DFT results

- SrNiTeO6 [P312], (11-20) surface, 7.5 Å film: DFT-r2SCAN (remark: doubtful: the cells may be in different spin or electronic states, so their differences needn't come from the stated change) γ_surf 1.48 J/m²
- CuNi2Ru [P4/mmm, No. 123], (110)-oriented surface, 7.3 Å thick layer: MACE-MPA-0 (machine-learned potential) γ_surf 2.14 J/m²
- In2MgSc3 [P4/mmm, No. 123], (110)-oriented surface, 10.0 Å thick layer: DFT (LDA) (remark: doubtful: it includes the strain energy of another functional's geometry) γ_surf 1.25 J/m²
- COTi2 [I41/amd, No. 141], (110)-oriented surface, 6.0 Å thick layer: DFT-HSE06 (remark: doubtful: it includes the strain energy of another functional's geometry) γ_surf 2.94 J/m²
- Mg6Pd2Zn [P-3m1, No. 164], (11-20)-oriented surface, 9.2 Å thick layer: DFT-r2SCAN γ_surf 0.90 J/m²
- Au4Cu [I4/mmm, No. 139], (101)-oriented surface, 11.3 Å thick layer: DFT-r2SCAN γ_surf 1.18 J/m²; vs lab value: Cu0.2Au0.8 (alloy): mean surface energy = 1.14 J/m² (1123 K)
- Zr2Ni2GeSb [I-42d], (110) surface, 4.2 Å film: HISS (remark: doubtful: it includes the strain energy of another functional's geometry) γ_surf 1.83 J/m²
- La4N2O3 [C2/m, No. 12], (010)-oriented surface, 5.5 Å thick layer: r²SCAN+rVV10 γ_surf 1.39 J/m²
- Pd2PtGe2 [Cmc21], (100) surface, 7.6 Å film: DFT-r2SCAN γ_surf 1.21 J/m²
- Pb3Se4Sn [C2/m, No. 12], (010)-oriented surface, 10.7 Å thick layer: DFT-r2SCAN γ_surf 0.45 J/m²
- RhSnSr [P4/nmm, No. 129], (100)-oriented surface, 13.4 Å thick layer: DFT-PBEsol γ_surf 0.78 J/m²
- F6MgPb [R-3, No. 148], (11-20)-oriented surface, 13.3 Å thick layer: DFT-PBEsol γ_surf 0.63 J/m²
- Au2GaMn [Fm-3m, No. 225], (110)-oriented surface, 8.9 Å thick layer: WC (remark: doubtful: it includes the strain energy of another functional's geometry) γ_surf 1.16 J/m²
- As2CaCu2 [P4/nmm, No. 129], (100)-oriented surface, 8.2 Å thick layer: r²SCAN+SOC (remark: doubtful: it includes the strain energy of another functional's geometry) γ_surf 0.81 J/m²
- NZnZr3 [Cmcm, No. 63], (110)-oriented surface, 6.4 Å thick layer: DFT-HSE06 (remark: doubtful: it includes the strain energy of another functional's geometry) γ_surf 2.15 J/m²
- MgPd4Sn2Y [R-3m, No. 166], (10-10)-oriented surface, 5.3 Å thick layer: optPBE-vdW (remark: doubtful: it includes the strain energy of another functional's geometry) γ_surf 1.11 J/m²
- Cu2P2U [P-3m1, No. 164], (11-20)-oriented surface, 3.8 Å thick layer: DFT-HSE06 (remark: doubtful: it includes the strain energy of another functional's geometry) γ_surf 1.02 J/m²
- V4C3 [R-3m], (10-11) surface, 12.5 Å film: BEEF-vdW (remark: doubtful: it includes the strain energy of another functional's geometry) γ_surf 3.44 J/m²
- GeMg2PtSr [I4mm, No. 107], (100)-oriented surface, 4.4 Å thick layer: SG4 γ_surf 1.00 J/m²
- CoPt2 [I4/mmm, No. 139], (100)-oriented surface, 5.4 Å thick layer: EAM (force field) γ_surf 2.52 J/m²
- AsF5Fr2O [I4mm, No. 107], (100)-oriented surface, 9.5 Å thick layer: DFT-HSE06 γ_surf 0.13 J/m²
- BaCaSn [Pnma, No. 62], (010)-oriented surface, 10.5 Å thick layer: MACE-MPA-0 (machine-learned potential) γ_surf 0.53 J/m²
- Al3CoIrNi [Amm2, No. 38], (010)-oriented surface, 4.1 Å thick layer: SevenNet-l3i5 (machine-learned potential) γ_surf 1.64 J/m²
- CrPd4 [I4/m], (001) surface, 5.8 Å film: DFT-r2SCAN (remark: not the ground state) γ_surf 1.72 J/m²
- As3Cd2KZn2 [R-3m, No. 166], (11-20)-oriented surface, 10.5 Å thick layer: DFT-r2SCAN γ_surf 0.49 J/m²
- CsLi2BiBr6 [R-3], (11-20) surface, 10.4 Å film: DFT-PBEsol γ_surf 0.18 J/m²
- InRu2Ta [P4/mmm, No. 123], (110)-oriented surface, 6.7 Å thick layer: PET-MAD-S 1.6 (machine-learned potential) γ_surf 2.33 J/m²
- MoTa4W [P4/mmm, No. 123], (110)-oriented surface, 4.5 Å thick layer: N12 (remark: doubtful: it includes the strain energy of another functional's geometry) γ_surf 2.97 J/m²
- Al3Ir2PdZr3 [P-62m, No. 189], (10-10)-oriented surface, 12.3 Å thick layer: DFT-r2SCAN γ_surf 2.27 J/m²
- Sn2MnTe4 [C2/m], (110) surface, 11.7 Å film: DFT-HSE06 (remark: doubtful: it includes the strain energy of another functional's geometry) γ_surf 0.26 J/m²
- HfO4W [I41md, No. 109], (110)-oriented surface, 9.6 Å thick layer: DFT-HSE06 (remark: doubtful: it includes the strain energy of another functional's geometry) γ_surf 1.14 J/m²
- Zr2FeSi2 [P4/mbm], (100) surface, 9.2 Å film: PET-OMat-S (machine-learned potential) γ_surf 2.10 J/m²